First-principles data

[DFT (r2SCAN)] elemental silicon (Si) (No. 227), Tl on Si's site at the perfect screw dislocation, Burgers vector 1/2⟨110⟩, line along ⟨110⟩, core structure: glide set, reconstructed with a double period, one defect per 15.4 Å of line (remark: not checked against measurements): core-site defect level (0/-1) above bulk Ev = 0.36 eV, charge transition level ε(0/-1) in the bulk, relative to the VBM = 0.11 eV
[r2SCAN on HSE06 geometries] baddeleyite-type hafnium(IV) oxide, La–W defect pair (La_Hf–W_Hf), charge +2, spin 1/2, about C1 symmetry, nucleus: La with 7 O at 2.30 to 2.42 Å, part of the defect, 4.38 Å from the atom with the most spin: atomic spin population (Voronoi partitioning) = 0.023 electrons
[PBEsol + non-self-consistent spin-orbit coupling on rescaled r2SCAN geometries] tantalum(III) nitride (TaN) (No. 225) (remark: not checked against measurements): bulk ballistic conductance per unit area along [100] at 300 K = 1.41 ×10¹⁵ S/m²
[G0W0@ωB97X-D3(BJ)//ωB97X-D3(BJ)] gaseous BFI2, name: fluorodiiodoborane: IE of occupied level 1, numbered from the top with degenerate levels merged = 9.9 eV, IE of occupied level 2, numbered from the top with degenerate levels merged = 10.2 eV, IE of occupied level 3, numbered from the top with degenerate levels merged = 10.8 eV, IE of occupied level 4, numbered from the top with degenerate levels merged = 11.1 eV, IE of occupied level 5, numbered from the top with degenerate levels merged = 11.9 eV, IE of occupied level 6, numbered from the top with degenerate levels merged = 14.7 eV
[PBEsol on HSE06+D3(BJ) geometries] HfO2 (amorphous) on WS2 (monolayer), S vacancy (charge -1; spin moment 1 μB; 1.5 Å into the monolayer WS2 from the interface; nearest its centre are W at 2.3 Å, W at 2.4 Å and W at 2.5 Å) in a stack (remark: atoms' shifts narrowly missed their lab check; one small model of the interface): defect-induced O 1s BE shift in the initial-state approximation (one atom, 4.1 Å from the defect center) = -0.06 eV
[PBEsol ΔSCF on HSE06 geometries] amorphous Al2O3 on an amorphous InGaZnO4 substrate, In atom (bonded to 5 O at 2.15 to 2.32 Å and 1 N at 2.27 Å; bonded to the added N; 1.1 Å into the amorphous InGaZnO4 from the interface) at an O vacancy with added N (charge +1; 0.1 Å into the amorphous InGaZnO4 from the interface) in a stack (remark: atoms' shifts narrowly missed their lab check; one small model of the interface; includes a wider rearrangement of the stack): core-level shift (CLS) of In 3d from its mean binding energy inside the pristine (defect-free) amorphous InGaZnO4 = 0.05 eV, In 3d binding energy shift due to initial-state effects, relative to the line averaged over the interior of the amorphous InGaZnO4 before the defect is introduced = 0.00 eV, In 3d final-state shift, referenced to the mean peak position in the interior of the pristine amorphous InGaZnO4 = 0.05 eV
[r2SCAN+rVV10//rev-vdW-DF2] CH2CH adsorbed on the Ir (100) facet (remark: the same calculation in rev-vdW-DF2 missed its lab check; some starts fell apart, so it may be short-lived): formation energy referenced to gas-phase CH4 and H2 = 0.92 eV
[DFT (r2SCAN)] gallium(III) antimonide (GaSb) (No. 216), C on Sb's site at the Sb core of the 90° Shockley partial, Burgers vector 1/6⟨112⟩, line along ⟨110⟩, glide plane (111), core structure: glide set, with the double-period reconstruction, one defect per 17.3 Å of line (remark: this method missed its lab check in Si; includes the potential of a charged line, which depends on the cell): segregation energy to the dislocation for charge state -1, sign chosen so that positive means attraction = 0.93 eV